Calculated properties

- the aqueous cleavage of the Ge-Ge bond of Ge(OGeH3)3-GeH3 (a cluster model of germanium under its native oxide) by water, 3 further explicit waters, in pure water, associative path: ωB97M-V/SMD//B3LYP-D4 (remark: this method missed its lab check) electronic energy of the post-reaction complex with respect to the separated reactants -33.3 kJ mol⁻¹
- H₂F₃⁻ attack on Si(OSiH₃)₃–H (molecular model of native silicon oxide) in water with rupture of the Si–H bond, with 3 extra explicit water molecules and 1 M etchant, via an associative route: ωB97M-V/SMD//B3LYP-D4 (remark: this method missed its lab check) electronic energy of the post-reaction complex with respect to the separated reactants -138.0 kJ mol⁻¹
- Ti–O bond cleavage by HF in the titanium silicate cluster model Ti(OH)₃-OSi(OH)₃ in aqueous solution, 3 additional explicit water molecules, 1 M etchant, pathway in which the metal first binds the incoming group: ωB97M-V/SMD//B3LYP-D4 (remark: this method missed its lab check; includes the metal's uptake of water; the metal may hold too few waters; forms with a further bridge, which can be much lower, were left out) electronic energy of the post-reaction complex with respect to the separated reactants -74.3 kJ mol⁻¹
- HF attack on a Ti(OH)₃-OTi(OH)₃ cluster representing TiO₂ with Ti–O bond rupture in aqueous medium, 3 additional explicit water molecules, 1 M etchant, pathway in which the metal first binds the incoming group: ωB97M-V/SMD//B3LYP-D4 (remark: this method missed its lab check; includes the metal's uptake of water; the metal may hold too few waters; forms with a further bridge, which can be much lower, were left out) electronic energy of the post-reaction complex with respect to the separated reactants -63.3 kJ mol⁻¹
- aqueous cleavage of the B-O bond of B(OH)2-OSi(OH)3 (a cluster model of borosilicate glass) by NH2OH (by its O), with 3 extra explicit water molecules and 1 M etchant, via an associative route: ωB97M-V/SMD//B3LYP-D4 (remark: this method missed its lab check) electronic energy of the post-reaction complex with respect to the separated reactants -62.0 kJ mol⁻¹
- oxidation of the Si-Ge bond in the SiGe cluster model SiH(GeH₃)(OH)-GeH₃ by aqueous peracetic acid, microsolvated by 3 additional H2O, c(etchant) = 1 mol/L, oxidation in multiple steps: ωB97M-V/SMD//B3LYP-D4 (remark: this method missed its lab check) electronic energy of the post-reaction complex with respect to the separated reactants -509.2 kJ mol⁻¹
- reaction Si(OH)₃-OSiH₃ + HF + H₃PO₄ (aq, Si-O cleavage, SiO₂ cluster model), microsolvated by 3 additional H2O, c(preassociated etchant) = 1 mol/L, associative path: ωB97M-V/SMD//B3LYP-D4 (remark: this method missed its lab check) electronic energy of the post-reaction complex with respect to the separated reactants -48.7 kJ mol⁻¹
- Ge–O bond cleavage in Ge(OH)₃-OSiH₃ (a cluster model of SiGe oxide) by HCl in aqueous solution, microsolvated by 3 additional H2O, c(preassociated etchant) = 1 mol/L, associative path: ωB97M-V/SMD//B3LYP-D4 (remark: this method missed its lab check) electronic energy of the post-reaction complex with respect to the separated reactants -41.6 kJ mol⁻¹
- attack of aqueous OH⁻ on the SiGe cluster model Si(GeH₃)₂(OH)-SiH₃ with cleavage of the Si–Si bond, with 3 extra explicit water molecules and 1 M etchant, via an associative route: ωB97M-V/SMD//B3LYP-D4 (remark: this method missed its lab check) electronic energy of the post-reaction complex with respect to the separated reactants -159.7 kJ mol⁻¹
- cleavage of the B–O bond in the borosilicate glass model cluster B(OH)₂-OSi(OH)₃ by aqueous HCl, microsolvated by 3 additional H2O, c(preassociated etchant) = 1 mol/L, associative path: ωB97M-V/SMD//B3LYP-D4 (remark: this method missed its lab check) electronic energy of the post-reaction complex with respect to the separated reactants 3.5 kJ mol⁻¹
- H₃PO₄ attack on a Ga(OH)₂(H₂O)-AsH₂ cluster representing GaAs with Ga–As bond rupture in aqueous medium, 6 additional explicit water molecules, 1 M etchant, pathway in which the metal first binds the incoming group: ωB97M-V/SMD//B3LYP-D4 (remark: this method missed its lab check; a structure keeps a stray imaginary mode; includes the metal's uptake of water; the metal may hold too few waters) electronic energy of the post-reaction complex with respect to the separated reactants -85.7 kJ mol⁻¹
- the aqueous cleavage of the Si-N bond of Si(OSiH3)(NH2)2-NHSiH3 (a cluster model of silicon oxynitride) by HF with H3O⁺, 3 further explicit waters, etchant at 1 mol/L, its parts already together, associative path: ωB97M-V/SMD//B3LYP-D4 (remark: this method missed its lab check) electronic energy of the post-reaction complex with respect to the separated reactants -222.0 kJ mol⁻¹
- breaking of the Sn-O bond in a cluster model of SnO₂, Sn(OH)₃-OSn(OH)₃, on reaction with HF₂⁻ in the aqueous phase, 3 additional explicit water molecules, 1 M etchant, pathway in which the metal first binds the incoming group: ωB97M-V/SMD//B3LYP-D4 (remark: this method missed its lab check; includes the metal's uptake of water; the metal may hold too few waters; forms with a further bridge, which can be much lower, were left out) electronic energy of the post-reaction complex with respect to the separated reactants -188.0 kJ mol⁻¹
- H₂SO₄ attack on a Si(OSiH₃)₂F-OSiH₃ cluster representing SiO₂ with Si–O bond rupture in aqueous medium, microsolvated by 3 additional H2O, c(preassociated etchant) = 1 mol/L, associative path: ωB97M-V/SMD//B3LYP-D4 (remark: this method missed its lab check) electronic energy of the post-reaction complex with respect to the separated reactants -24.4 kJ mol⁻¹
- Si–N bond cleavage in the silicon oxynitride cluster model Si(NHSiH₃)(OSiH₃)(OH)-NHSiH₃ by OH⁻ in aqueous solution, with 3 extra explicit water molecules and 1 M etchant, via an associative route: ωB97M-V/SMD//B3LYP-D4 (remark: this method missed its lab check) electronic energy of the post-reaction complex with respect to the separated reactants -108.2 kJ mol⁻¹
- aqueous cleavage of the Si-C bond of Si(OH)3-C≡CH (a cluster model of a low-k film, as made or after a plasma) by HF2⁻, with 3 extra explicit water molecules and 1 M etchant, via an associative route: ωB97M-V/SMD//B3LYP-D4 (remark: this method missed its lab check) electronic energy of the post-reaction complex with respect to the separated reactants -125.8 kJ mol⁻¹
- aqueous-phase silicon–nitrogen bond hydrolysis assisted by H₃PO₄ in silicon nitride modeled as the Si(NHSiH₃)(NH₂)₂-NH₂ cluster, with 3 extra explicit water molecules and 1 M etchant, via an associative route: ωB97M-V/SMD//B3LYP-D4 (remark: this method missed its lab check) electronic energy of the post-reaction complex with respect to the separated reactants -147.3 kJ mol⁻¹
- the aqueous cleavage of the Si-O bond of Si(OH)3-OSi(OH)F2 (a cluster model of SiO2) by acid hydrolysis with H3O⁺, 3 further explicit waters, etchant at 1 mol/L, associative path: ωB97M-V/SMD//B3LYP-D4 (remark: this method missed its lab check; probably too high, as the hydronium must stay beside the bond) electronic energy of the post-reaction complex with respect to the separated reactants -33.6 kJ mol⁻¹
- Sn-O bond scission in Sn(OH)₃-OSi(OH)₃ (Sn silicate cluster model) by H₂O₂ in water without O-O bond cleavage, 3 additional explicit water molecules, 1 M etchant, pathway in which the metal first binds the incoming group: ωB97M-V/SMD//B3LYP-D4 (remark: this method missed its lab check; includes the metal's uptake of water; the metal may hold too few waters; forms with a further bridge, which can be much lower, were left out) electronic energy of the post-reaction complex with respect to the separated reactants -76.7 kJ mol⁻¹
- Ge–O bond rupture in GeH₃-OH on reaction with H₃PO₄ in aqueous medium, with 3 extra explicit water molecules and 1 M etchant, via an associative route: ωB97M-V/SMD//B3LYP-D4 (remark: this method missed its lab check; a structure keeps a stray imaginary mode) electronic energy of the post-reaction complex with respect to the separated reactants -56.3 kJ mol⁻¹
- HF attack on the germanium model cluster Ge(OH)₃-GeH₃ with Ge–Ge bond rupture in aqueous solution, with 3 extra explicit water molecules and 1 M etchant, via an associative route: ωB97M-V/SMD//B3LYP-D4 (remark: this method missed its lab check) electronic energy of the post-reaction complex with respect to the separated reactants -34.0 kJ mol⁻¹
- aqueous cleavage of the Si-O bond of Si(OH)2-O in the ring Si(OH)2O(Si(OH)2O)2 (a cluster model of strained SiO2) by acid hydrolysis with H3O⁺, with 3 extra explicit water molecules and 1 M etchant, via an associative route: ωB97M-V/SMD//B3LYP-D4 (remark: this method missed its lab check; probably too high, as the hydronium must stay beside the bond) electronic energy of the post-reaction complex with respect to the separated reactants -42.7 kJ mol⁻¹
- aqueous Si–N hydrolysis of the Si(NH₂)(OH)₂-N(SiH₃)₂ cluster model of SiN_x with water as the attacking species, associative mechanism, in pure water, 3 extra water molecules treated explicitly: ωB97M-V/SMD//B3LYP-D4 (remark: this method missed its lab check) electronic energy of the post-reaction complex with respect to the separated reactants -96.3 kJ mol⁻¹
- aqueous cleavage of the Si-Si bond of Si(SiH3)(CH3)(OH)-SiH3 (a cluster model of silicon with carbon) by HF2⁻, with 3 extra explicit water molecules and 1 M etchant, via an associative route: ωB97M-V/SMD//B3LYP-D4 (remark: this method missed its lab check) electronic energy of the post-reaction complex with respect to the separated reactants -150.1 kJ mol⁻¹